Crystal  Case  Method  Remark  Result
amorphous 5:1:6 indium-gallium-zinc oxide  O atom (bonded to 1 Ga and 3 Zn; 2.75 Å from the defect) at an O vacancy holding two H (charge +2; as one H on metal and a hydroxyl; the missing O was bonded to 2 In and 1 Ga; nearest metals Ga at 1.8 Å, In at 2.3 Å, In at 2.4 Å, Zn at 3.4 Å and Zn at 3.7 Å)  DFT (r2SCAN)  such values missed their lab check; a learned potential made the glass  ¹⁷O quadrupolar coupling constant C_Q 1.91 MHz; asymmetry parameter of the nuclear quadrupole interaction 0.57
amorphous Ga₂O₃ (a-Ga₂O₃)  O atom (bonded to 3 Ga; 3.40 Å from the defect) at an O vacancy holding two H (charge +2; as one H on metal and a hydroxyl; the missing O was bonded to 3 Ga; nearest metals Ga at 1.9 Å, Ga at 2.3 Å, Ga at 2.5 Å, Ga at 2.7 Å and Ga at 2.9 Å)  LAK on r2SCAN geometries  such values missed their lab check; a learned potential made the glass  ¹⁷O quadrupolar coupling constant C_Q 4.96 MHz